Simulation summary

1. C2/c SrAl4O7(001) on Imma Zn2SnO4(100) [spinel (110)]: r2SCAN+rVV10 with HSE06 band edges valence offset (film less substrate) -0.403 eV, conduction offset (film less substrate) 2.37 eV